DFT results

| compound | symmetry | method | result |
|---|---|---|---|
| RbCdBr2F | P2_1/m | r2SCAN+rVV10 | principal EFG component Vzz at the Rb site 3.84 ×10²¹ V/m²; asymmetry parameter η of the Rb EFG tensor 0.21; modulus of the rubidium nuclear quadrupole coupling e²Qq/h 12.4 MHz; highest ν_NQR(Rb) 6.24 MHz; principal EFG component Vzz at the Cd site -6.83 ×10²¹ V/m²; asymmetry parameter η of the Cd EFG tensor 0.71 |
| LaAg2In3 | Immm | r2SCAN meta-GGA | principal EFG component Vzz at the La site 6.32 ×10²¹ V/m²; asymmetry parameter η of the La EFG tensor 0.33; modulus of the lanthanum nuclear quadrupole coupling e²Qq/h 31.5 MHz; highest ν_NQR(La) 6.67 MHz |
| strontium rhodium arsenide (Sr2Rh2As) | C2/c | r2SCAN meta-GGA | principal EFG component Vzz at the Sr site 8.97 ×10²¹ V/m²; asymmetry parameter η of the Sr EFG tensor 0.91; modulus of the strontium nuclear quadrupole coupling e²Qq/h 66.1 MHz; highest ν_NQR(Sr) 10.2 MHz; principal EFG component Vzz at the Rh site -10.8 ×10²¹ V/m²; asymmetry parameter η of the Rh EFG tensor 0.60 |
| CsEuPSe4 | P21/m | r2SCAN+rVV10 | principal EFG component Vzz at the Cs site 6.08 ×10²¹ V/m²; asymmetry parameter η of the Cs EFG tensor 0.88; modulus of the cesium nuclear quadrupole coupling e²Qq/h 0.504 MHz; highest ν_NQR(Cs) 0.099 MHz; principal EFG component Vzz at the Eu site -7.82 ×10²¹ V/m²; asymmetry parameter η of the Eu EFG tensor 0.41 |